Simulation summary

Formula; Symmetry; Case; Method; Remark; Result
cubic LiF; #225; sheared along [11-2] on (111), cell otherwise free to relax; DFT-r2SCAN; past the first instability in r2SCAN; "shortest Li-F distance (among the unstrained crystal's neighbours, at the highest stress) 1.75 Å; longest Li-F distance (among the unstrained crystal's neighbours, at the highest stress) 2.35 Å"
amorphous In-Ga-Zn-O (In:Ga:Zn = 2:3:1); -; "Ga atom (bonded to 4 O; 2.70 Å from the defect) at interstitial H (charge -1; as a hydroxyl; nearest metals Zn at 2.4 Å, In at 2.5 Å, In at 2.5 Å, Ga at 2.7 Å and Ga at 2.7 Å)"; HSE06 on r2SCAN geometries; "such values missed their lab check; a learned potential made the glass; metals trap two of the electrons, and in HSE06 such forms are almost never as stable as charge +1"; quadrupole coupling C_Q of ⁷¹Ga 12.1 MHz
Rh(CH3)(CO)2 adsorbed on the Rh(100) surface; -; -; r2SCAN+rVV10//rev-vdW-DF2; the same calculation in rev-vdW-DF2 missed its lab check; formation energy (against Rh(s), CH4(g), H2O(g) and H2(g)) 2.66 eV
amorphous oxide of Ga and Zn in the atomic ratio 5:1; -; O atom (neighbours Ga at 1.88 Å (which has 4 O), Ga at 1.89 Å (4 O), Ga at 1.91 Å (4 O)), pristine structure from quench run 5, 1 eV line broadening, absolute energy scale set by the measured peak of ZnO; LAK with a full core hole on r2SCAN geometries; "not checked against measurements; a learned potential made the glass"; "peak cross-section of the O K-edge absorption (1st of 3 peaks) 1.59 Mb; peak cross-section of the O K-edge absorption (2nd of 3 peaks) 0.82 Mb; peak cross-section of the O K-edge absorption (3rd of 3 peaks) 0.34 Mb"
sinoite (Si2N2O); -; point defect Co_Si, charge +1, spin 3, about C1 symmetry, nucleus: N with 2 Si at 1.72 to 1.73 Å and 1 Co at 1.80 Å, 1.8 Å from the atom with the most spin; r2SCAN on HSE06 geometries; in a test radical the isotropic part was over 25% off the all-electron value; "isotropic ¹⁴N hyperfine coupling a 7.52 MHz; axial ¹⁴N hyperfine coupling b (A∥ = a + 2b) 1.57 MHz"
gas-phase oxidative addition Ir(MeCp) + H2S → IrH(MeCp)(SH); -; -; PBE0-D3(BJ)//ωB97X-D3(BJ); "the same calculation in ωB97M-V missed its lab check on activation energies; strong spin-orbit coupling is left out"; activation enthalpy at 298 K (from separated reactants, singlet path) -133.2 kJ/mol
a-InGaZnO4 (6.9 OH/nm²); -; "band of the antisymmetric W-F stretch of F bonded to W (the higher in wavenumber of 2 such; 2 modes per cell) at the reacting site after the step O-WF5* + H2O → O-WF4(OH)* + HF (earlier: WF6 binds at O-H and loses F as HF), supercell cross-section 1.2 nm²"; r2SCAN+rVV10; "one small patch, and a learned potential made the glass; the product may have lower forms"; "mean length of the stretching bonds 1.911 Å; Cartesian force constant between the bond's two atoms (along the bond) 17.2 eV/Å²"
beta-Ga2O3; -; point defect P_O, O site in a shell of 3 Ga, mean radius 1.87 Å, charge states +2 and +1 with net moments of 1 μB and 0 μB respectively, the +2 state being metastable; HISS; "one charge is never the lowest (negative U); this method missed its lab check"; "transition level above valence band (+2/+1) 1.55 eV; transition level below conduction band (+2/+1) 3.84 eV"
single I-for-Al substitution 4.2 Å under the mixed Al–Ru termination of RuAl(110); -; -; rev-vdW-DF2; this method missed its lab check on pure metals; substitution energy (I taken from gaseous HI minus ½ H2, Al returned to solid Al) 3.05 eV
HfZrO4; #7; point defect V_Hf, μ_tot(q = -1) = 1 μB, μ_tot(q = -2) = 0 μB; DFT-HSE06; "the host also self-traps holes; such barriers missed their lab check, and real ones can be far lower"; Marcus capture barrier (hole capture at charge -2) 0.02 eV
OH/RhSi(011) (MnP-type, b < a < c setting, Si-terminated) with 12.6 Si/nm² preadsorbed; -; cell cross-section 1.58 nm^2; optB88-vdW//rev-vdW-DF2; "the same calculation in rev-vdW-DF2 missed its lab check on clean surfaces; the surface itself rearranges; the layer rearranges into a higher form than its reference, and a lower one may exist; the search may have missed a lower arrangement of the layer"; "formation energy (against H2O(g) and H2(g)) -1.23 eV; change in adsorption energy from the clean surface (positive if weaker) 0.07 eV"
oxygen interstitial near the heterointerface of an amorphous Al2O3 film on amorphous InGaZnO4; -; 1.5 Å into the amorphous InGaZnO4 from interface 2, bonded to 1 In + 2 O at charge +2, bonded to 1 Al + 1 Ga + 1 In + 1 Zn at charge -2; DFT-HSE06; one site in one model; "net spin moment (charge state +1) 1 μB; length of the O atom's shortest bond, to O (charge state +1) 1.299 Å; intrinsic atomic orbital (IAO) charge of the O atom (charge state +1) -0.18 e; largest Hirshfeld spin of one atom, on O (charge state +1) 0.47 μB"
substitutional N on an O site near the amorphous SiO2/amorphous InGaZnO4 interface; -; a-SiO2 side, 5.5 Å from interface 1, site with 2 Si nearest neighbors; TASK; "one site in one model; the same calculation in HSE06 missed its lab check"; effective correlation energy U (charge 0) 1.86 eV
bare β-Si3N4(0001); -; "C atom (in C8H19N2Si; bonded to 3 H and C; one of 6 alike) of reacted SiH2(NHtBu)2 (split into C8H19N2Si (on N and Si), H (on Si) and 2 × H (on N)), coverage 0.67 per nm²"; r2SCAN ΔSCF on r2SCAN+rVV10 geometries; "not checked against measurements; the surface is metastable, as it has a lower form; other products may be lower"; "core-level C 1s binding-energy shift (relative to C bonded to 3 H and C in gaseous SiH2(NHtBu)2) -0.34 eV; initial-state part of the C 1s shift (relative to C bonded to 3 H and C in gaseous SiH2(NHtBu)2) 0.89 eV; final-state (screening) part of the C 1s shift (relative to C bonded to 3 H and C in gaseous SiH2(NHtBu)2) -1.23 eV"
amorphous In-Ga-Zn-O (In:Ga:Zn = 5:1:6); -; "O atom (bonded to 1 In and 3 Zn; 3.92 Å from the defect) at an O vacancy holding two H (charge 0; as two H on metals; the missing O was bonded to 1 In and 2 Zn; nearest metals Zn at 1.9 Å, In at 2.1 Å, Zn at 2.1 Å, Zn at 2.8 Å and Zn at 3.0 Å)"; HSE06 on r2SCAN geometries; "such values missed their lab check; a learned potential made the glass; includes a lasting rearrangement of the glass"; quadrupole coupling C_Q of ¹⁷O -2.02 MHz
α-quartz GeO2; -; V_O-V_Ge pair, q = -2; DFT-r2SCAN; -; "Bader charge of O (one atom 3.1 Å from the defect's centre) -1.25 e; Bader charge of O (one atom 3.5 Å from the defect's centre) -1.26 e; Bader charge of O (one atom 3.7 Å from the defect's centre) -1.25 e; Bader charge of Ge (one atom 4.0 Å from the defect's centre) 2.55 e; Bader charge of O (one atom 4.5 Å from the defect's centre) -1.27 e; Bader charge of Ge (one atom 4.5 Å from the defect's centre) 2.42 e"